{"formula": "CaPdGa₂Ge", "sg": "Imm2", "xc": "DFT (r2SCAN)", "unscreened plasma energy of free electrons [eV]": 4.91, "least unscreened plasma energy over polarisations [eV]": 4.74, "lowest plasmon [eV]": 14.28, "sunlight absorbed by an opaque piece [%]": 45, "daylight through a 10 nm film [%]": 23, "width of hyperbolic range [eV]": 0.00}
{"formula": "Rh₂IrZn₉", "sg": "P1̄", "xc": "DFT (r2SCAN)", "colour CIELAB (L*)": 78, "colour CIELAB (a*)": 0.00, "colour CIELAB (b*)": 4, "colour CIELAB (C*)": 4}